Within r2SCAN, Ba3MoO9Sc2 in P-3m1 is found to have a bulk modulus divided by modulus of rigidity of 1.59, a longitudinal sound velocity of 6.65 km/s, a transverse acoustic velocity of 3.88 km/s, a mean sound speed of 4.31 km/s, a Debye temperature θ_D of 533 K and a minimum lattice thermal conductivity of 1.4 W/m-K.
Within HSE06 + spin-orbit coupling, Cu2HgS4Sn in I-42m is found to have an electron effective mass m* of 0.13 m_e.
Ba2Ti4O9F2 in C2/m was studied in r2SCAN, where its electron density-of-states effective mass equals 5.8 m_e, its effective density of states in the conduction band at room temperature equals 3.5e+20 cm⁻³, its splitting between the lowest and second-lowest conduction bands equals 0.20 eV, its valence-band hole effective mass equals 6.2 m_e, its density-of-states mass m_d* for holes equals 12 m_e and its 300 K effective density of valence-band states N_V equals 1.1e+21 cm⁻³.
Within r2SCAN, Co2Ge2Th in I4/mmm is found to have a Th 6d projected DOS at the Fermi level (states/eV per Th atom) of 0.47, a Th 5f projected DOS at the Fermi level (states/eV per Th atom) of 0.23, a Co 3d projected DOS at the Fermi level (states/eV per Co atom) of 0.62, a Ge 4s projected DOS at the Fermi level (states/eV per Ge atom) of 0.030 and a Ge 4p projected DOS at the Fermi level (states/eV per Ge atom) of 0.18.
C6H11ClNO2Rh in P-1 was studied in r2SCAN+rVV10, where its N 2p orbital occupancy per atom equals 3.8, its VBM-referenced center of mass of the occupied N 2p partial DOS equals -5.54 eV, its H 1s orbital occupancy per atom equals 0.7, its VBM-referenced center of mass of the occupied H 1s partial DOS equals -5.09 eV, its Rh 4d orbital occupancy per atom equals 7.9 and its VBM-referenced center of mass of the occupied Rh 4d partial DOS equals -2.00 eV.
Within r2SCAN+rVV10, Cl2H2Sr in C2/m is found to have a ⟨V_Bader⟩(Sr) of 19.4 Å³, a ⟨V_Bader⟩(H) of 9.6 Å³ and a ⟨V_Bader⟩(Cl) of 36.3 Å³.
Within r2SCAN, Eu2O6SbSc in Fm-3m is found to have an electron effective mass m* of 0.56 m_e.
Within r2SCAN, BaSn2Ge2 in I4/mmm is found to have a Ba 5d projected DOS at the Fermi level (states/eV per Ba atom) of 0.38, a Sn 5s projected DOS at the Fermi level (states/eV per Sn atom) of 0.072, a Sn 5p projected DOS at the Fermi level (states/eV per Sn atom) of 0.26, a Ge 4s projected DOS at the Fermi level (states/eV per Ge atom) of 0.068 and a Ge 4p projected DOS at the Fermi level (states/eV per Ge atom) of 0.24.
AsHS4Tl2 in P1 was studied in r2SCAN+rVV10, where its ΔH_f equals -0.26 eV atom⁻¹.
Within r2SCAN+rVV10, C13H14BrNO in P21 is found to have a N 2p orbital occupancy per atom of 3.2, a VBM-referenced center of mass of the occupied N 2p partial DOS of -5.65 eV, a Br 4p orbital occupancy per atom of 5.0 and a VBM-referenced center of mass of the occupied Br 4p partial DOS of -2.78 eV.
Within r2SCAN+U, Ge2MgO6V in P2_1/c is found to have a bulk modulus B of 122 GPa.
Within r2SCAN+rVV10, PS2 in C2 is found to have an energy above hull (E_hull) of 98 meV atom⁻¹, a crystal binding energy relative to isolated atoms of 3.35 eV atom⁻¹ and a calculated density of 2.29 g/cm³.